Relaxed structures from a DFT study of one Se atom on free-standing monolayer h-BN with a six-atom hole (one ring) whose 6 rim atoms each carry one H

They can include metastable forms, forms that only their symmetry keeps from distorting, and reference structures, such as a clean host or a free molecule. Many lattices were held, and may come from another functional. Learned potentials proposed many of the starting structures, and made any amorphous part.

A sheet (33 B, 6 H, 33 N and 1 Se atoms), relaxed in r2SCAN+rVV10:
73
Lattice="14.9898 0 0 -7.4949 12.9816 0 0 0 14" pbc="T T F"
H 1.479 0.864 5.823
H 13.508 0.863 5.844
H -0.001 1.948 5.822
N 3.744 0.723 5.892
N 6.245 0.717 5.901
N 8.742 0.717 5.909
N 11.242 0.723 5.915
B 5 1.44 5.9
B 7.494 1.437 5.905
B 9.987 1.439 5.912
B 2.521 1.452 5.889
B 12.466 1.451 5.906
N 2.508 2.881 5.923
N 4.999 2.881 5.904
N 7.494 2.88 5.908
N 9.988 2.881 5.909
N 12.479 2.881 5.93
B 3.759 3.607 5.93
B 6.248 3.602 5.916
B 8.739 3.602 5.917
B 11.229 3.607 5.933
N 6.246 5.042 5.938
N 8.742 5.042 5.936
B 7.494 5.762 5.949
N -3.745 9.363 5.947
N -1.249 9.368 5.939
B -2.498 10.09 5.932
B -0.001 10.09 5.934
N -2.493 11.533 5.911
N -0.001 11.533 5.915
N 2.49 11.533 5.932
B -3.744 12.251 5.916
B -1.248 12.254 5.906
B 1.246 12.254 5.916
B 3.741 12.251 5.948
N -1.255 5.049 6.016
N 1.253 5.049 6.017
N 3.75 5.045 5.964
N 11.238 5.045 5.959
B -2.506 5.769 5.979
B -0.001 5.768 6.016
B 2.503 5.77 5.986
B 4.998 5.765 5.96
B 9.989 5.765 5.952
N -2.5 7.206 5.961
N -0.001 7.204 5.982
N 2.497 7.207 5.975
N 4.996 7.204 5.977
N 7.494 7.203 5.973
N 9.991 7.204 5.961
B -3.748 7.926 5.957
B -1.251 7.928 5.963
B 1.248 7.928 5.972
B 3.746 7.927 5.975
B 6.245 7.921 5.985
B 8.743 7.921 5.974
N 1.246 9.368 5.951
N 3.742 9.364 5.973
N 6.249 9.365 6.004
N 8.738 9.364 5.987
B -4.993 10.087 5.964
B 2.495 10.09 5.953
B 4.99 10.088 5.996
B 7.494 10.06 6.006
H 7.494 11.256 6.022
N -4.947 11.504 5.953
N 4.944 11.504 6.001
H -5.818 12.006 5.983
H 5.815 12.007 6.035
B -1.293 3.624 6.084
B 1.29 3.623 6.083
N -0.001 2.898 6.183
Se 0.002 2.688 8.178

A sheet (33 B, 6 H, 33 N and 1 Se atoms), relaxed in r2SCAN+rVV10:
73
Lattice="14.9898 0 0 -7.4949 12.9816 0 0 0 14" pbc="T T F"
H 13.496 0.859 5.647
H 0.001 1.943 5.644
B 12.463 1.461 5.695
N 0 2.949 5.672
N 12.482 2.887 5.695
B -1.251 3.617 5.699
B 1.249 3.615 5.749
B 11.234 3.614 5.747
N -1.254 5.058 5.75
N 6.247 0.724 5.839
N 8.741 0.724 5.786
N 11.24 0.728 5.751
H 1.49 0.858 5.849
B 7.493 1.445 5.81
B 9.985 1.448 5.763
B 2.525 1.457 5.847
N 2.504 2.884 5.795
N 4.998 2.888 5.846
N 7.493 2.888 5.821
N 9.988 2.889 5.763
B 3.751 3.609 5.832
B 8.74 3.611 5.813
N 1.252 5.057 5.787
N 11.237 5.054 5.79
B -2.502 5.776 5.792
B -0.002 5.774 5.782
B 2.497 5.772 5.847
N -2.5 7.214 5.84
N -0.001 7.215 5.816
B -1.251 7.935 5.833
N -1.249 9.376 5.848
N 1.245 9.376 5.847
B -0.004 10.098 5.833
N -0.001 11.541 5.819
N 2.492 11.54 5.828
B -1.249 12.261 5.846
B 1.244 12.262 5.804
B 3.74 12.261 5.831
N 3.748 0.728 5.898
B 5.001 1.445 5.857
B 6.247 3.608 5.857
N 3.748 5.05 5.859
N 6.245 5.05 5.91
N 8.741 5.052 5.864
B 4.994 5.763 5.927
B 7.495 5.769 5.941
B 9.99 5.776 5.863
N 2.497 7.213 5.888
N 9.991 7.214 5.942
B -3.746 7.934 5.919
B 1.245 7.935 5.851
B -2.498 10.097 5.904
B 2.487 10.098 5.882
N -2.491 11.54 5.899
N 4.947 11.509 5.94
N 4.992 7.206 6.014
B 3.738 7.929 5.974
N -3.741 9.369 5.968
N 3.733 9.369 5.981
H 5.822 12.004 6.017
B -3.742 12.257 5.972
N 7.494 7.21 6.055
B 8.751 7.939 6.077
B -4.987 10.089 6.108
B 4.948 10.112 6.105
N -4.936 11.51 6.121
B 6.24 7.883 6.162
N 8.756 9.367 6.215
H -5.805 12.011 6.202
N 6.22 9.365 6.356
H 7.492 11.274 6.441
B 7.536 10.086 6.515
Se 6.408 9.517 8.356

A sheet (33 B, 6 H, 33 N and 1 Se atoms, net moment 2 μB), relaxed in r2SCAN+rVV10:
73
Lattice="14.9898 0 0 -7.4949 12.9816 0 0 0 14" pbc="T T F"
H 7.501 11.26 5.708
H 13.496 0.888 5.784
H 5.807 12.033 5.788
B 12.464 1.476 5.927
N 6.249 9.379 5.903
B 4.991 10.103 5.924
B 7.497 10.066 5.864
N 4.944 11.522 5.883
N 11.24 0.742 5.966
H 1.494 0.878 5.975
B 9.988 1.459 6.046
N 12.486 2.897 6.037
N 4.998 7.222 6.037
N 7.496 7.221 6.019
B 3.747 7.943 6.043
B 6.246 7.936 5.988
B 8.747 7.937 6.011
N 3.746 9.383 6.005
N 8.743 9.381 5.954
B -4.99 10.105 6.009
B 2.498 10.109 6.04
N -4.945 11.524 6.027
N 2.493 11.553 6.03
H -5.811 12.035 5.978
B 3.739 12.273 5.955
N 3.752 0.741 6.083
N 6.25 0.736 6.117
N 8.744 0.736 6.083
B 2.527 1.473 6.057
B 5.005 1.459 6.112
B 7.497 1.457 6.107
N 2.507 2.897 6.114
N 5.001 2.9 6.118
N 7.496 2.899 6.106
N 9.991 2.9 6.07
B -1.248 3.625 6.095
B 1.249 3.624 6.13
B 3.755 3.623 6.119
B 6.249 3.621 6.108
B 8.743 3.621 6.09
B 11.238 3.623 6.069
N -1.251 5.068 6.095
N 1.254 5.068 6.113
N 3.751 5.063 6.109
N 6.248 5.061 6.089
N 8.745 5.061 6.083
N 11.242 5.063 6.088
B -2.498 5.785 6.088
B 0.001 5.785 6.107
B 2.5 5.785 6.103
B 4.999 5.782 6.081
B 7.496 5.78 6.066
B 9.994 5.782 6.077
N -2.497 7.226 6.089
N 0.002 7.227 6.105
N 2.5 7.226 6.084
N 9.995 7.222 6.056
B -3.744 7.944 6.066
B -1.247 7.947 6.099
B 1.25 7.947 6.092
N -3.743 9.383 6.058
N -1.246 9.388 6.102
N 1.25 9.389 6.084
B -2.495 10.109 6.088
B 0.002 10.11 6.098
N -2.49 11.552 6.098
N 0.002 11.552 6.102
B -3.738 12.272 6.07
B -1.245 12.274 6.109
B 1.248 12.274 6.074
H -0.002 1.949 6.203
N 0 2.955 6.159
Se 7.307 12.035 8.291

A sheet (33 B, 6 H, 33 N and 1 Se atoms), relaxed in r2SCAN+rVV10:
73
Lattice="14.9898 0 0 -7.4949 12.9816 0 0 0 14" pbc="T T F"
H -0.072 1.341 5.183
H 2.144 1.102 5.472
B 2.716 1.527 6.422
Se -0.269 1.124 6.632
N 2.508 2.892 6.893
H -5.801 12.035 6.921
N 3.795 0.734 6.96
N -4.937 11.519 7
B -3.72 12.267 7.05
N -0.058 2.91 7.126
B 1.242 3.58 7.073
B 3.739 3.606 7.215
B -5.001 10.109 7.222
B 5.009 1.444 7.273
N 4.993 2.889 7.309
N 1.234 5.019 7.303
N -3.755 9.378 7.324
N -2.488 11.541 7.279
N 3.732 5.039 7.383
B -0.009 5.755 7.422
B 2.481 5.755 7.388
B -3.758 7.939 7.422
B 8.733 7.938 7.442
N 8.727 9.386 7.359
B -2.502 10.099 7.352
B -1.249 12.26 7.435
N 6.244 0.723 7.466
B -1.282 3.602 7.505
B 6.235 3.608 7.464
N -1.262 5.044 7.506
N 6.233 5.05 7.496
B -2.512 5.772 7.533
B 4.981 5.764 7.483
B 7.482 5.773 7.523
B 9.98 5.775 7.527
N -2.51 7.213 7.48
N -0.009 7.2 7.475
N 2.483 7.197 7.505
N 7.483 7.218 7.511
N 9.981 7.217 7.45
B -1.257 7.93 7.475
B 1.238 7.926 7.522
N -1.256 9.373 7.461
B -0.009 10.094 7.543
B 7.481 10.073 7.495
H 7.48 11.27 7.487
B 7.487 1.444 7.585
N 7.482 2.888 7.57
B 8.73 3.61 7.622
N 8.731 5.053 7.556
N 11.228 5.053 7.569
N 4.982 7.206 7.561
B 3.73 7.925 7.587
B 6.231 7.93 7.571
N 1.238 9.369 7.599
N 6.239 9.377 7.64
N -0.007 11.538 7.568
N 8.732 0.724 7.701
N 9.977 2.893 7.731
B 11.226 3.616 7.696
N 3.731 9.365 7.702
B 2.484 10.094 7.709
B 1.235 12.26 7.699
B 9.977 1.448 7.801
N 12.478 2.901 7.801
B 4.979 10.093 7.786
N 2.478 11.538 7.805
N 11.221 0.737 8.003
N 4.928 11.503 7.994
B 3.723 12.264 7.962
H 5.8 11.999 8.085
B 12.429 1.504 8.182
H 13.338 1.036 8.817

A sheet (33 B, 6 H, 33 N and 1 Se atoms), relaxed in r2SCAN+rVV10:
73
Lattice="14.9898 0 0 -7.4949 12.9816 0 0 0 14" pbc="T T F"
H 1.476 0.85 5.708
H 7.48 11.245 5.702
N -4.955 11.494 5.742
H -5.827 11.997 5.725
N 3.738 0.715 5.778
B 2.512 1.444 5.772
B 4.992 1.432 5.829
N 2.486 2.87 5.837
N 4.986 2.874 5.842
B 3.737 3.596 5.846
B 8.732 7.911 5.844
N -3.755 9.354 5.83
N 6.235 9.361 5.847
N 8.727 9.355 5.788
B -5.003 10.078 5.782
B -2.509 10.082 5.847
B 7.482 10.052 5.777
N -2.502 11.526 5.823
B -3.752 12.244 5.776
N 6.238 0.71 5.868
B 7.486 1.43 5.93
N 7.484 2.873 5.931
B 1.23 3.597 5.922
B 6.235 3.594 5.881
N 1.236 5.04 5.924
N 3.734 5.036 5.867
N 6.233 5.035 5.878
N 8.731 5.034 5.944
B 2.484 5.758 5.89
B 4.983 5.756 5.87
B 7.482 5.754 5.89
N -2.511 7.198 5.939
N -0.014 7.199 5.93
N 2.484 7.199 5.897
N 4.983 7.198 5.874
N 7.481 7.196 5.856
N 9.981 7.193 5.887
B -3.759 7.916 5.885
B -1.262 7.92 5.921
B 1.235 7.921 5.913
B 3.732 7.92 5.896
B 6.231 7.915 5.857
N -1.26 9.361 5.89
N 1.236 9.363 5.925
N 3.731 9.36 5.93
B -0.013 10.083 5.913
B 4.977 10.085 5.928
N -0.012 11.527 5.922
B -1.258 12.247 5.87
N 8.734 0.71 5.998
N -0.023 2.93 6.038
B 8.73 3.593 5.997
N 11.229 5.033 6.031
B -2.513 5.76 6.019
B -0.016 5.756 5.968
B 9.981 5.753 5.952
B 2.484 10.086 5.962
N 2.478 11.528 6.038
N 4.93 11.505 6.028
H 5.812 11.997 6.03
B 1.234 12.248 5.992
B 9.974 1.432 6.134
H -0.013 1.921 6.075
N 9.976 2.875 6.123
N -1.268 5.04 6.061
B 3.724 12.249 6.147
B -1.269 3.601 6.177
B 11.224 3.598 6.166
N 11.219 0.712 6.325
N 12.47 2.881 6.379
B 12.358 1.491 6.735
Se 13.635 0.616 7.996
H -0.612 1.847 8.298

A sheet (33 B, 6 H, 33 N and 1 Se atoms), relaxed in r2SCAN+rVV10:
73
Lattice="14.9898 0 0 -7.4949 12.9816 0 0 0 14" pbc="T T F"
H 1.484 0.948 5.811
H 13.501 0.95 5.811
H 7.493 11.273 5.888
H -5.816 12.037 5.929
H 5.812 12.037 5.924
N 3.74 9.386 6.042
N 6.247 9.386 5.999
N 8.738 9.385 6.006
B -4.992 10.111 6.004
B 4.987 10.112 5.993
B 7.493 10.077 5.96
N -4.947 11.53 5.967
N 4.942 11.53 5.955
B -3.745 12.282 6.03
B 3.741 12.283 6.024
N 3.74 0.753 6.088
N 11.245 0.754 6.087
B 2.511 1.49 6.087
B 12.474 1.491 6.089
N -2.499 7.225 6.141
N 2.494 7.225 6.13
N 4.993 7.226 6.12
N 7.492 7.226 6.117
N 9.992 7.226 6.131
B -3.747 7.947 6.107
B -1.251 7.949 6.131
B 1.246 7.949 6.125
B 3.742 7.947 6.094
B 6.242 7.942 6.078
B 8.743 7.943 6.084
N -3.745 9.386 6.053
N -1.251 9.391 6.094
N 1.246 9.391 6.09
B -2.499 10.115 6.068
B -0.002 10.114 6.096
B 2.494 10.115 6.061
N -2.495 11.559 6.069
N -0.002 11.557 6.111
N 2.49 11.56 6.063
B -1.25 12.279 6.119
B 1.245 12.279 6.118
N 6.243 0.741 6.173
N 8.742 0.741 6.175
B 4.995 1.463 6.178
B 7.493 1.461 6.199
B 9.99 1.463 6.181
N 4.995 2.905 6.233
N 7.493 2.903 6.227
N 9.99 2.905 6.241
B 6.244 3.624 6.228
B 8.741 3.624 6.233
N 3.746 5.067 6.246
N 6.244 5.066 6.213
N 8.741 5.066 6.219
B -2.501 5.785 6.215
B -0.002 5.788 6.248
B 2.496 5.785 6.204
B 4.994 5.787 6.193
B 7.492 5.785 6.184
B 9.99 5.787 6.204
N -0.002 7.227 6.165
N 2.497 2.905 6.329
N 12.488 2.905 6.337
B 3.749 3.627 6.279
B 11.237 3.627 6.289
N -1.251 5.063 6.278
N 1.246 5.063 6.272
N 11.239 5.067 6.259
B -1.259 3.631 6.477
B 1.255 3.631 6.473
N -0.001 2.985 6.813
H -0.003 0.476 7.409
Se 0.001 1.731 8.189

A sheet (33 B, 6 H, 33 N and 1 Se atoms), relaxed in r2SCAN+rVV10:
73
Lattice="14.9898 0 0 -7.4949 12.9816 0 0 0 14" pbc="T T F"
H 1.501 0.924 5.294
H 13.487 0.928 5.264
H 7.496 11.247 5.497
H -5.815 12.009 5.544
H 5.816 12.01 5.539
N 11.247 0.726 5.648
B 2.517 1.463 5.621
B 12.475 1.463 5.607
N -3.742 9.36 5.639
N 3.744 9.36 5.637
N 6.251 9.359 5.605
N 8.742 9.359 5.606
B -4.99 10.085 5.599
B -2.496 10.088 5.65
B 2.498 10.088 5.648
B 4.992 10.086 5.596
B 7.496 10.053 5.566
N -4.945 11.503 5.565
N -2.492 11.532 5.647
N 2.493 11.532 5.646
N 4.947 11.504 5.561
B -3.742 12.255 5.611
B 3.744 12.255 5.606
N 3.744 0.726 5.655
N 8.745 0.714 5.75
B 9.993 1.436 5.749
N -2.495 7.198 5.714
N 0.001 7.201 5.735
N 2.498 7.199 5.713
N 4.997 7.199 5.713
N 7.496 7.199 5.711
N 9.995 7.199 5.716
B -3.744 7.921 5.688
B -1.248 7.923 5.704
B 1.25 7.923 5.703
B 3.746 7.921 5.685
B 6.246 7.916 5.676
B 8.746 7.916 5.678
N -1.247 9.365 5.673
N 1.249 9.365 5.672
B 0.001 10.087 5.676
N 0.001 11.53 5.69
B -1.247 12.252 5.697
B 1.249 12.252 5.696
N 6.247 0.714 5.751
B 4.999 1.436 5.751
B 7.496 1.433 5.775
N 4.998 2.878 5.803
N 7.496 2.876 5.802
N 9.994 2.877 5.802
B 3.751 3.6 5.841
B 6.248 3.597 5.804
B 8.744 3.597 5.805
B 11.241 3.599 5.841
N -1.247 5.037 5.831
N 1.249 5.037 5.831
N 3.749 5.041 5.821
N 6.247 5.039 5.796
N 8.745 5.039 5.797
N 11.243 5.04 5.823
B -2.497 5.758 5.778
B 0.001 5.762 5.809
B 2.5 5.759 5.778
B 4.998 5.76 5.778
B 7.496 5.758 5.77
B 9.994 5.76 5.781
N 2.499 2.878 5.872
N 12.493 2.877 5.866
B -1.256 3.603 6.01
B 1.257 3.604 6.014
N 0.001 2.961 6.338
Se 0.002 1.503 7.505
H -0.067 2.324 8.736
